Calculated properties

PW91 gives wurtzite SiGe (P63mc) (-3% uniaxial strain along [11-20]) a cell volume per atom of 21.6 Å3/atom.

PBE+D3(BJ) predicts that Al$_{2}$In$_{4}$P$_{5}$Sb (Pm, No. 6) has a cell volume per atom of 25.1 Å3/atom.

r²SCAN+D3(BJ) gives SnPbI$_{6}$ (R3, No. 146) a cell volume per atom of 42.3 Å3/atom.

GFN1-xTB (tight binding) predicts that In2Ga2P3As (R3m) has a cell volume per atom of 24.4 Å3/atom.